| Crystal | Space group | Case | Functional | Remark | Formation energy [eV] |
|---|---|---|---|---|---|
| In<sub>5</sub>Ga<sub>3</sub>Se<sub>4</sub>S<sub>4</sub> | #156 | neutral gallium monovacancy (site 2 of 3), 48-atom cell, from the pure elements | r²SCAN+D3(BJ) | doubtful: it includes the strain energy of another functional's geometry | 3.28 |
| Mg<sub>3</sub>Cd<sub>3</sub>S<sub>5</sub>Se | #6 | neutral magnesium monovacancy (site 1 of 3), 24-atom cell, from the pure elements | SCAN | doubtful: it includes the strain energy of another functional's geometry | 5.97 |
| YScAuAg | F-43m | neutral Sc vacancy, 32-atom cell, from the pure elements | DFT (PBEsol) | - | 1.55 |
| PbBPO5 | P3121 | neutral O interstitial, 24-atom cell, from the pure elements | r2SCAN meta-GGA | - | 1.56 |
| CdZn<sub>5</sub>SSe<sub>5</sub> | #8 | neutral zinc monovacancy (site 5 of 5), 36-atom cell, from the pure elements | r2SCAN meta-GGA | - | 3.82 |
| Ag<sub>3</sub>SeF<sub>2</sub> | #71 | neutral selenium monovacancy, 30-atom cell, from the pure elements | PET-MAD-S 1.6 (machine-learned potential) | - | 1.17 |
| Ti<sub>5</sub>Al<sub>2</sub>CN<sub>2</sub> | #166 | neutral carbon monovacancy, 40-atom cell, from the pure elements | r2SCAN meta-GGA | - | 3.18 |
| B<sub>3</sub>P<sub>2</sub>Sb | #156 | neutral boron monovacancy (site 5 of 6), 48-atom cell, from the pure elements | MACE-MPA-0 (machine-learned potential) | - | 2.25 |